Simulation summary

When the orthorhombic Al2CoMn5Ta4(113) surface (space group #38) is calculated with r2SCAN meta-GGA, the surface energy is 2.65 J/m². We ran GGA-PBEsol on hexagonal MnW3C4 (space group #187) and found that its shear modulus is 275 GPa and its Young's modulus is 668 GPa.